{"formula": "spinel Sn3N4", "sg": "Fd-3m", "case": "(111) surface, ending in half a plane of Sn over Sn and 3 N, from the bulk band edges", "xc": "HSE06", "electron affinity [eV]": 4.40}
{"formula": "Ca4SiN4", "sg": "P21/c", "case": "(100) surface, ending in Ca over N, from the bulk band edges", "xc": "HSE06", "electron affinity [eV]": 0.63}
{"formula": "BiSb3S6", "sg": "P21/m", "case": "(100) surface, ending in Sb over 2 S, Sb and S, from the bulk band edges", "xc": "HSE06", "electron affinity [eV]": 3.99}
{"formula": "post-perovskite MgGeO3", "sg": "Cmcm", "case": "(001) surface, ending in MgO over O, from the bulk band edges", "xc": "HSE06", "electron affinity [eV]": 2.85}